{"formula": "monoclinic Ta2Te3", "sg": "C2/m, no. 12", "xc": "r2SCAN+D3(BJ)-ATM", "remark": "doubtful: it includes the strain energy of another functional's geometry", "formation enthalpy [eV per atom]": -0.41}
{"formula": "Ca2NiCu", "sg": "R3m", "xc": "MACE-MPA-0 (machine-learned potential)", "formation enthalpy [eV per atom]": -0.13}
{"formula": "tetragonal InPd2Zr3", "sg": "P4/mmm, no. 123", "xc": "PBEsol", "formation enthalpy [eV per atom]": -0.54}
{"formula": "monoclinic Al5In3PAs7", "sg": "Pm, no. 6", "case": "neutral P interstitial, 32-atom cell, from the pure elements", "xc": "r²SCAN", "formation enthalpy [eV]": 3.19}
{"formula": "tetragonal Mo3Nb2Ta", "sg": "P4/mmm, no. 123", "case": "(1 1 0) face, 6.8 Å film", "xc": "LDA", "E_vac − E_F [eV]": 4.47}
{"formula": "rhombohedral Bi2Sn4P", "sg": "R-3m, no. 166", "xc": "vdW-DF-cx", "C33 [GPa]": 59.44, "C44 [GPa]": 36.01, "Hill-averaged Poisson ratio": 0.307, "v_L (polycrystal) [km/s]": 3.136, "aggregate shear-wave velocity V_S [km/s]": 1.655, "θ_D^el [K]": 179.7}
{"formula": "CaRuRhC2", "sg": "I-4m2", "case": "Ag substituting for Ru, 1 in 5", "xc": "TPSS", "DOS within ~0.4 eV of E_F [states/eV per atom]": 0.308}
{"formula": "tetragonal In2GeTe", "sg": "I-42d, no. 122", "xc": "r2SCAN+D3(BJ)-ATM+SOC", "formation enthalpy [eV per atom]": -0.22}